First-principles data

Task: estimate the r2SCAN on HSE06 geometries result for the (V_Ga + H_i) complex in wurtzite gallium(III) nitride (space group P63mc) (charge +1, spin 3/2, about Cs symmetry, nucleus: N with 3 Ga at 1.94 to 1.95 Å, with the most spin, mean of 3 alike) (remark: a state with opposed spins is lower; the ground state is unsure; in a test radical the isotropic part was over 25% off the all-electron value).
Answer: ¹⁴N isotropic hyperfine coupling constant 19.1 MHz and ¹⁴N dipolar HFCC A_dip (A∥ = A_iso + 2A_dip) 12.5 MHz

Q: What does r2SCAN-D4//ωB97X-D3(BJ) give for the gas-phase abstraction Ir(MeCp)(cod) + H → Ir(cyclo[C(CH2)CHCHCHCH])(cod) + H2 (cod: 1,5-cyclooctadiene) (remark: the same calculation in ωB97M-V missed its lab check on activation energies)?
A: The Δ‡H at 298 K (doublet PES, referenced to separated reactants) is -3.8 kJ/mol.

Q: What does r2SCAN ΔSCF on r2SCAN+rVV10 geometries give for a Cl atom (in Cl3OW; bonded to W) of reacted WOCl4 (split into Cl3OW (on Ir) and Cl (on Ir)) on pristine Ir(111) (coverage = 0.98/nm2) (remark: not checked against measurements; other products may be lower)?
A: The initial-state contribution to the Cl 2p3/2 core-level shift relative to Cl bonded to W in gas-phase WOCl4, with the work function of the adsorbate-free surface added is -0.05 eV.

Task: estimate the LC-ωPBE-D3(BJ)/SMD//B3LYP-D4 result for Ge–O bond cleavage in GeCl(OH)2-OGeH3 (a cluster model of GeO2) by OH⁻ in aqueous solution (3 extra explicit H2O, [etchant] = 1 M, associative pathway) (remark: this method missed its lab check; the change with temperature is unreliable).
Answer: log10 k (Eyring, per bond, k in s⁻¹, 80 °C, 1 M etchant) 4.2